InCe2Rb3Se6 (C2/m, no. 12) by r2SCAN+rVV10 => nearest-neighbour In–Se distance 2.84 Å, nearest-neighbour Ce–Se distance 2.99 Å, nearest-neighbour Rb–Se distance 3.39 Å
ScNa2KBr6 (R3, no. 146) by r2SCAN+rVV10 => EFG Vzz (K) 0.51 ×10²¹ V/m², ηQ(K) 0.00, magnitude of the K quadrupole coupling constant 0.750 MHz, highest nuclear quadrupole resonance frequency of potassium 0.375 MHz, EFG Vzz (Sc) -0.23 ×10²¹ V/m², ηQ(Sc) 0.00